Computed values

crystal & symmetry & method & result \\
\hline
hexagonal Al$_6$Ga$_2$Ir & #189 & DFT-r2SCAN & Fermi-level density of states 0.26 per eV per atom \\
orthorhombic NH$_4$TiOF$_3$ & #28 & r²SCAN+rVV10 & nearest-neighbour N–H distance 1.02 Å; nearest-neighbour H–O distance 1.80 Å; nearest-neighbour Ti–O distance 1.87 Å; nearest-neighbour Ti–F distance 1.88 Å \\